r2SCAN meta-GGA run on (100) Cd2OSe surface (Cmc21, No. 36), 7.5 Å thin film finished: valence band maximum below the vacuum level = 6.08 eV
mBEEF run on (11-20) CdAl4Sb4S surface (R3m, No. 160), 8.7 Å thin film finished: valence band maximum below the vacuum level = 5.51 eV
mBEEF run on Na2HfI6 (R-3, No. 148), atomically thin sheet, 3-layer slab finished: valence band maximum below the vacuum level = 7.03 eV
v2-sregTM run on (110) MgAg2TeSe4 surface (Imma, No. 74), 5.6 Å thin film finished: valence band maximum below the vacuum level = 5.05 eV
BLYP+D3 run on (100) LiCl2 surface (P-1, No. 2), 14.0 Å thin film finished: valence band maximum below the vacuum level = 6.70 eV
DFT-LDA run on (11-20) Pb2O3 surface (R-3, No. 148), 8.6 Å thin film finished: valence band maximum below the vacuum level = 6.35 eV
r2SCAN meta-GGA run on (101) tetragonal YNbO4 surface (I41/a, No. 88), 4.7 Å thin film finished: valence band maximum below the vacuum level = 5.98 eV
HISS+SOC run on HgZn4S2Te3 (Cm), (010) surface, 6.2 Å film finished: valence band maximum below the vacuum level = 6.07 eV
TASK run on Hf2PtSe4Te2 (Cm, No. 8), atomically thin sheet, 2-layer slab (remark: doubtful) finished: valence band maximum below the vacuum level = 4.99 eV
HSE06 hybrid DFT run on (100) MgS surface (P42/mnm, No. 136), 10.2 Å thin film finished: valence band maximum below the vacuum level = 7.36 eV
HISS run on IrAsTe (P213), (001) surface, 12.3 Å film finished: valence band maximum below the vacuum level = 5.44 eV
HSE06 hybrid DFT run on BiTaO4 (Cm), (010) surface, 3.9 Å film finished: valence band maximum below the vacuum level = 7.52 eV
r2SCAN meta-GGA run on NaLiZnO2 (C2/m), (100) surface, 10.5 Å film finished: valence band maximum below the vacuum level = 4.14 eV
HSE06 hybrid DFT run on (010) Pb5HgTe6 surface (C2/m, No. 12), 20.3 Å thin film finished: valence band maximum below the vacuum level = 4.83 eV
r2SCAN meta-GGA run on (100) ordered InAs0.8Sb0.2 surface (Imm2, No. 44), 6.6 Å thin film finished: valence band maximum below the vacuum level = 5.06 eV
DFT-LDA run on (11-20) CsScS2 surface (R3m, No. 160), 13.4 Å thin film finished: valence band maximum below the vacuum level = 3.94 eV
GAM run on Rb2P2MnS6 (P21/c), (010) surface, 12.2 Å film finished: valence band maximum below the vacuum level = 4.47 eV
r2SCAN+D3(BJ) run on ordered In0.875Ga0.125Se (Cm, No. 8), atomically thin sheet, 2-layer slab (remark: doubtful) finished: valence band maximum below the vacuum level = 5.81 eV
LAK run on Sb2Te3, atomically thin sheet finished: valence band maximum below the vacuum level = 5.11 eV
r2SCAN meta-GGA run on Cs3Rb3Bi2 (P3m1), (11-20) surface, 12.9 Å film finished: valence band maximum below the vacuum level = 2.25 eV
r2SCAN+SOC run on (001) CsF2 surface (I4/mmm, No. 139), 14.2 Å thin film finished: valence band maximum below the vacuum level = 7.44 eV
GGA-PBEsol run on (010) RbAuSeS2 surface (C2/c, No. 15), 12.4 Å thin film finished: valence band maximum below the vacuum level = 4.43 eV
GGA-PBEsol run on (010) Ca2ZrO4 surface (Pbam, No. 55), 4.9 Å thin film finished: valence band maximum below the vacuum level = 4.94 eV
HSE06 hybrid DFT run on ordered GaSe0.5S0.5, I atom occupying a Se lattice site in a sheet, 1 out of 8 (remark: doubtful) finished: valence band maximum below the vacuum level = 4.70 eV
TASK run on (001) Sr2NbN3 surface (C2/c, No. 15), 6.2 Å thin film finished: valence band maximum below the vacuum level = 3.51 eV
rVV10 run on CrSeBr (P3m1, No. 156), atomically thin sheet, 1L (remark: doubtful) finished: valence band maximum below the vacuum level = 5.61 eV
HSE06 hybrid DFT run on α-cristobalite BeF2 (P41212), (001) surface, 5.0 Å film finished: valence band maximum below the vacuum level = 10.99 eV
GGA-PBEsol run on (001) KMnF3 surface (P21/m, No. 11), 8.8 Å thin film (remark: not the ground state) finished: valence band maximum below the vacuum level = 3.80 eV
r2SCAN meta-GGA run on (001) YAlO3 surface (Pnma, No. 62), 10.3 Å thin film finished: valence band maximum below the vacuum level = 6.27 eV
HSE06+D3(BJ) run on UB2O6 (C2, No. 5), atomically thin sheet, 2-layer slab finished: valence band maximum below the vacuum level = 9.28 eV
N12 run on (0001) NiGeO3 surface (R-3, No. 148), 9.1 Å thin film finished: valence band maximum below the vacuum level = 5.22 eV
HSE12s run on AsSe2 (C2/m, No. 12), atomically thin sheet, 3-layer slab finished: valence band maximum below the vacuum level = 5.41 eV